{"formula": "Cu", "sg": "Fm3̄m, #225", "case": "diffusion of interstitial nitrogen", "xc": "PBEsol on rescaled r2SCAN geometries", "remark": "the same calculation in r2SCAN missed its lab check on diffusivities", "migration energy for three-dimensional diffusion excluding zero-point energy [eV]": 1.10, "E_m for 3D diffusion (incl. r2SCAN ZPE) [eV]": 1.07}
{"formula": "a-InGaZnO₄ obtained at a quenching rate of 3 K ps⁻¹", "case": "O atom (bonded to 1 In, 1 Ga and 2 Zn; 3.35 Å from the defect) at interstitial H (charge -1; as a hydroxyl; nearest metals Ga at 2.4 Å, Ga at 2.5 Å, Zn at 2.5 Å, Ga at 2.6 Å and In at 2.7 Å)", "xc": "LAK on r2SCAN geometries", "remark": "such values missed their lab check; a learned potential made the glass; metals trap two of the electrons, and in HSE06 such forms are almost never as stable as charge +1; includes a lasting rearrangement of the glass; the sign means little, as η is near 1", "C_Q(¹⁷O) [MHz]": -2.13}
{"formula": "amorphous SiOCN network in which 11% of the atoms are hydrogen (simulation cell Si₄₀O₄₀N₁₈C₁₀H₁₄)", "case": "one Ne atom, at the limiting constriction of one cell, ringed by 9 Si, 6 N and 3 O atoms, centre 1.61 Å from the nearest atom of the unperturbed matrix, nearest contact Ne–H at 1.99 Å", "xc": "r2SCAN on r2SCAN+rVV10 geometries", "remark": "not checked against measurements; the glass is a bond-switching model", "overall permeation barrier along the optimal minimum-energy path (MEP) through the glass, referenced to the isolated gas species [eV]": 0.38, "bottleneck energy of the easiest diffusion path through the glass, relative to the most stable site [eV]": 0.44}
{"formula": "diamond cubic Si", "case": "N_Si, spin magnetic moments of 0 and 1 μB in charge states +1 and 0, respectively", "xc": "DFT (r2SCAN)", "mass-weighted atomic displacement between the relaxed +1 and 0 charge states [amu^½ Å]": 4.64, "maximum atomic displacement between charge states +1 and 0 [Å]": 0.58}
{"formula": "gas-phase dissociative ionization e⁻ + Zr(MeCp)2 → Zr(MeCp)⁺ + MeCp + 2 e⁻", "xc": "PBE0-D3(BJ)//ωB97X-D3(BJ)", "remark": "not checked against measurements", "E_th (thermochemical, 0 K) [eV]": 10.01}
{"formula": "non-polar orthorhombic (Pbcn) HfO2 with Ge on 25% of the cation sites", "case": "stress-free, one quasi-random Hf24Ge8O64 cell", "xc": "HSE06 on r2SCAN+rVV10 geometries", "remark": "not checked against measurements", "calculated VBM–CBM gap (counting any defect levels) [eV]": 5.44}
{"formula": "Ga(iPr)3 adsorbed on α-cristobalite SiO2(101) with 4.9 single silanols per nm²", "case": "undissociated, 0.61 molecules/nm²", "xc": "rev-vdW-DF2//r2SCAN+rVV10", "remark": "the same calculation in r2SCAN+rVV10 missed its lab check", "E_ads (negative for stable adsorption) [eV]": -0.89}
{"formula": "dissociation of Bi(SiH₃)₃⁺ into Bi(SiH₃)₂⁺ and SiH₃ in the gas phase", "xc": "ωB97M-V//ωB97X-D3(BJ)", "remark": "not checked against measurements", "dissociation energy (T = 0 K) [eV]": 1.97}
{"formula": "ZrO₂(1̄11) (monoclinic, hydroxylated, bridging OH at 4.5 nm⁻²)", "case": "N atom (in C12H33HfN4; bonded to 2 C and Hf; one of 2 alike) of reacted Hf(NEtMe)4 (turned into C12H33HfN4 (with H from the slab, on O and Zr)), adsorption density 0.75 nm⁻²", "xc": "HSE06 ΔSCF on r2SCAN+rVV10 geometries", "remark": "its lab check passed, but had no case like this; other products may be lower", "N 1s core ionization energy (relative to the vacuum level of the surface with no adsorbate, calibrated using one experimental peak) [eV]": 402.25}
{"formula": "gas-phase dissociative electron attachment e⁻ + TeCl(OMe) → Te(OMe) + Cl⁻", "xc": "PBE0-D3(BJ)//ωB97X-D3(BJ)", "remark": "not checked against measurements", "E_th (thermochemical, 0 K) [eV]": -0.76}
{"formula": "monoclinic HfO₂(001) slab supported on non-crystalline SiO₂", "case": "O atom (bonded to 1 Si at 1.61 Å and 2 Hf at 2.25 to 2.31 Å; 4.6 Å from the defect's centre; 0.2 Å into the monoclinic HfO2 from the interface) at an O vacancy with 2 La in place of 2 Hf beside it (charge -1; spin moment 1 μB; 0.9 Å into the monoclinic HfO2 from the interface) in a stack", "xc": "HSE06 ΔSCF", "remark": "atoms' shifts narrowly missed their lab check; one small model of the interface; the mean of any spin-split line; includes a wider rearrangement of the stack", "O 1s XPS chemical shift from the mean line inside the monoclinic HfO₂ layer of the defect-free stack [eV]": 0.31}
{"formula": "loss of one H atom from adsorbed CoH(PF₃) to the surface, forming Co(PF₃)* and H*, on Si-terminated CoSi₂(111)", "xc": "harmonic transition-state theory on optB88-vdW//rev-vdW-DF2", "remark": "the same calculation in rev-vdW-DF2 missed its lab check on barriers", "log10 of the forward rate constant in s⁻¹ at 200 °C": 11.9, "log10 of the forward rate constant in s⁻¹ at 300 °C": 12.2, "log10 of the forward rate constant in s⁻¹ at 400 °C": 12.4, "log10 of the site-normalized backward rate constant in s⁻¹ at unit coverages, 300 °C": 10.5}